Formula & Method & Remark & Result \\
\hline
amorphous Hf$_{0.56}$Zr$_{0.32}$Al$_{0.12}$O$_{1.637}$N$_{0.202}$ & r2SCAN+rVV10 & a learned potential made the glass & density 7.61 g/cm³ \\
amorphous As$_{34}$Ge$_{29}$Se$_{37}$ & r2SCAN+rVV10 & a learned potential made the glass & density 4.680 g/cm³; Young's modulus 29.919 GPa; mean coordination 2.920; mean bond length 2.445 Å; formation energy -0.056 eV/atom \\
amorphous Ge$_{26}$Sb$_{13}$Te$_{55}$S$_6$ & r2SCAN+rVV10 & a learned potential made the glass & density 5.442 g/cm³; Young's modulus 22.659 GPa; mean coordination 2.737; mean bond length 2.729 Å; formation energy 0.015 eV/atom \\
amorphous Ge3Sb2Te6 & r2SCAN+rVV10 & a learned potential made the glass & density 5.63 g/cm³ \\